Calculated properties

Compound, Case, Method, Remark, Result
V_O close to the interface in SiO₂/Si(001) model 3, "0.9 Å into the Si from interface 1, total charge 0, reaction: among the atoms of Si-Si + NH3, a step that breaks N-H and forms Si-H", r²SCAN+rVV10, one path at one site in one model; not checked against measurements, E_IS relative to neutral site + NH₃(g) -0.57 eV; ΔE_FS vs. neutral site + NH₃(g) -0.94 eV
ordinary Si–O bond near the interface between the SiO₂ film and Si₀.₅Ge₀.₅(001) strained to match Si, "0.6 Å into the Si0.5Ge0.5 from interface 1, total charge 0, reaction: Si-O + NH3 → Si-NH2 + H-O", RPBE, one path at one site in one model; the bonds that change differ from those named; not checked against measurements, E_IS relative to neutral site + NH₃(g) 1.15 eV; ΔE_FS vs. neutral site + NH₃(g) 2.65 eV
O-vacancy center near the interface of a nitrided SiO₂ gate dielectric on polar-oriented 4H-SiC, "0.4 Å into the amorphous SiO2 from interface 1, the Si face, (0001), of 4H-SiC against nitrided SiO2, total charge 0, reaction: Si-Si + NH3 → Si-NH2 + H-Si", DFT-HSE06, one path at one site in one model; an end point may not be fully relaxed; may include a change elsewhere in the stack; the path dips below its start; not checked against measurements, E_IS relative to neutral site + NH₃(g) 0.26 eV
a regular Si-O bond near the interface of amorphous La2O3 on amorphous SiO2, "2.7 Å into the amorphous SiO2 from interface 1, total charge 0, reaction: Si-O + NH3 → Si-NH2 + H-O", DFT-r2SCAN, one path at one site in one model; not checked against measurements, "E_IS relative to neutral site + NH₃(g) -0.50 eV; TS energy referenced to the separated reactants, neutral site and gas-phase NH₃ 2.14 eV; ΔE_FS vs. neutral site + NH₃(g) -0.45 eV"